Computed values

r2SCAN+rVV10 gives the band of the C-C stretch of CH bonded to two C and Hf (mixed with the bend of CH bonded to two C and Hf; the highest in wavenumber of 4 such; one mode per cell) at the reacting site after the step O-H* + Hf(MeCp)2Me(OMe) → O-Hf(MeCp)2(OMe)* + CH4 on OH-terminated α-Al<sub>2</sub>O<sub>3</sub>(0001) with 15.3 bridging OH nm⁻² (cell area 1.4 nm²) (remark: such values missed their lab check in r2SCAN+rVV10; the product may have lower forms) an ω<sub>harm</sub> of 1526 cm⁻¹ and a harmonic band position after H → D exchange of 1483 cm⁻¹. GGA-PBEsol predicts that the band of the symmetric Si-H stretch of SiH2 bonded to Cl and Si (one mode per cell) at the reacting site after the step SiH2Cl2(g) → SiH2Cl* + Cl* (at two bonded surface atoms (bare Si and bare Si)) on Si(110) covered with hydrogen except at the reacting site (cell area 1.3 nm²) (remark: the product may have lower forms) has an ω<sub>harm</sub> of 2137 cm⁻¹. r2SCAN+rVV10 gives a loss peak (mostly the rock of CH3 bonded to N) in the infrared difference spectrum (after less before, reacting groups only, field normal to the surface, 20 cm-1 line width) of the step O-H* + O-Hf(NEtMe)3* → (O)2Hf(NEtMe)2* + HNEtMe (earlier: Hf(NEtMe)4 binds at O-H and loses NEtMe as HNEtMe) on a-SiO<sub>2</sub> with 4.1 surface OH sites per nm² (cell area 1.5 nm²) (remark: such values missed their lab check in r2SCAN+rVV10; one small patch, and a learned potential made the glass; the product may have lower forms) an ω<sub>harm</sub> of 1228 cm⁻¹. rev-vdW-DF2 predicts that the band of the bend of NH bonded to two Si (mixed with the antisymmetric Si-N stretch of NH bonded to two Si; the higher in wavenumber of 2 such; 9 modes per cell) on (0001)-oriented β-Si<sub>3</sub>N<sub>4</sub> with 6.0 OH and 6.0 NH surface species per nm² (cell area 1.5 nm²) (remark: such values missed their lab check in r2SCAN+rVV10) has an intensity-weighted ⟨ν̃_harm⟩ of 1169 cm⁻¹. r²SCAN predicts that a pair made of the O interstitial and the H interstitial in 4H-SiC (4H polytype, charge +1, Cs symmetry, local vibrational mode: the 5th highest of 7) (remark: may lie within the host's longitudinal optical band) has a harmonic vibrational wavenumber of 966 cm⁻¹. ωB97X-D3(BJ) predicts that gaseous PBr3 (name: phosphorus tribromide) has an ω_1 (harmonic, 6 modes in ascending order) of 117 cm⁻¹, an ω_2 (harmonic, 6 modes in ascending order) of 117 cm⁻¹, an ω_3 (harmonic, 6 modes in ascending order) of 168 cm⁻¹, an ω_4 (harmonic, 6 modes in ascending order) of 419 cm⁻¹, an ω_5 (harmonic, 6 modes in ascending order) of 429 cm⁻¹ and an ω_6 (harmonic, 6 modes in ascending order) of 429 cm⁻¹. r2SCAN+rVV10 gives the band of the antisymmetric deformation of CH3 bonded to Si (6 modes per cell) at the reacting site after the step O-H* + SiMe3(NMe2) → O-SiMe3* + HNMe2 on hydroxylated (001) face of monoclinic-phase HfO<sub>2</sub> with bridge-bonded OH at an areal density of 7.6 nm⁻² (cell area 1.1 nm²) (remark: such values missed their lab check in r2SCAN+rVV10; the product may have lower forms) an intensity-weighted ⟨ν̃_harm⟩ of 1455 cm⁻¹ and a harmonic band position after H → D exchange of 1049 cm⁻¹. r2SCAN+rVV10 gives the band of the in-plane vibration of H bonded to three Mo (mixed with the up-and-down vibration of H bonded to three Mo; 2 modes per cell) at the reacting site after the step NH3 → NH2* + H* (NH3 dissociates at a bond to H) on clean Mo(110) (cell area 1.1 nm²) (remark: such values missed their lab check in r2SCAN+rVV10; the product may have lower forms) an intensity-weighted ⟨ν̃_harm⟩ of 804 cm⁻¹ and a harmonic band position after H → D exchange of 571 cm⁻¹. ωB97X-D3(BJ) predicts that gaseous CuClBr⁻ (singlet, anion of: bromochlorocopper) has an ω_1 (harmonic, 4 modes in ascending order) of 95 cm⁻¹, an ω_2 (harmonic, 4 modes in ascending order) of 96 cm⁻¹, an ω_3 (harmonic, 4 modes in ascending order) of 220 cm⁻¹ and an ω_4 (harmonic, 4 modes in ascending order) of 367 cm⁻¹. r2SCAN+rVV10 predicts that a gain peak (mostly the scissor of PH2 bonded to P) in the infrared difference spectrum (after less before, reacting groups only, field normal to the surface, 20 cm-1 line width) of the step PH3(g) + H* → PH2* + H2(g) (at a surface P atom; with one H on each dimer) on H-covered In0.5Ga0.5P(001)-2×2 (cell area 1.3 nm²) (remark: the product may have lower forms) has an ω<sub>harm</sub> of 1092 cm⁻¹. HSE06 at r2SCAN's lattice predicts that a pair made of the H interstitial and Ga on the In site in c-In<sub>2</sub>O<sub>3</sub> (charge +1, C1 symmetry, local vibrational mode: the 3rd highest of 4, a bend or wag of H across its bond to O) has a harmonic vibrational wavenumber of 934 cm⁻¹. HSE06 at r2SCAN's lattice gives a pair made of the H interstitial and Be on the Ga site in monoclinic Ga<sub>2</sub>O<sub>3</sub> (charge 0, at a 4-fold site of Ga, Cs symmetry, local vibrational mode: the 2nd highest of 3, a bend or wag of H across its bond to O) a harmonic vibrational wavenumber of 945 cm⁻¹. HSE06 at r2SCAN's lattice predicts that a N interstitial in wurtzite GaN (charge -1, Cs symmetry, local vibrational mode: the 2nd highest of 5, mostly of atoms other than the defect's N) has a harmonic vibrational wavenumber of 919 cm⁻¹. RPBE at r2SCAN's lattice gives the H interstitial in rutile TiO<sub>2</sub> (space group P4<sub>2</sub>/mnm) (charge +1, Cs symmetry, local vibrational mode: the highest of 2, mainly a stretch of O-H) (remark: the perfect host has unstable modes in r2SCAN) a harmonic vibrational wavenumber of 3446 cm⁻¹. ωB97X-D3(BJ) predicts that gaseous SnCl2Br⁻ (singlet, anion of: bromodichlorotin) has an ω_1 (harmonic, 6 modes in ascending order) of 83 cm⁻¹, an ω_2 (harmonic, 6 modes in ascending order) of 90 cm⁻¹, an ω_3 (harmonic, 6 modes in ascending order) of 116 cm⁻¹, an ω_4 (harmonic, 6 modes in ascending order) of 209 cm⁻¹, an ω_5 (harmonic, 6 modes in ascending order) of 284 cm⁻¹ and an ω_6 (harmonic, 6 modes in ascending order) of 306 cm⁻¹. GGA-PBEsol predicts that a pair made of the H interstitial and C on the N site in hexagonal BN (at the measured lattice, charge 0, C3v symmetry, local vibrational mode: the only one, mainly a stretch of C-H) has a harmonic vibrational wavenumber of 2854 cm⁻¹.